DFT results

Crystal & System & Functional & Mo–C separation for the bond that undergoes scission in the reaction [Å] & Mayer bond order of the reaction's scissile Mo–C bond & H–I separation for the bond that undergoes scission in the reaction [Å] & Mayer bond order of the reaction's scissile H–I bond & Mo-I bond distance (bond that forms during the reaction) [Å] & Mayer bond order of the Mo–I bond formed in the reaction \\
\hline
transition state of the gas-phase protolysis MoCp2Cl2 + HI → MoCpCl2I + CpH & step 1 of 2 on the singlet surface & ωB97X-D3(BJ) & 2.20 & 2.73 & 2.36 & 0.36 & 4.16 & 0.06 \\